First-principles data

Q: What does HSE (25% exact exchange in Si, 33% in Ge) defect energies in mass action give for Si, doped with 10^19.9 cm⁻³ Al, grown at 1200 °C with 10^−3.5 bar of hydrogen, annealed at 400 °C (remark: in holes, at the solubility limit)?
A: The log₁₀(doping limit/cm⁻³) is 19.73.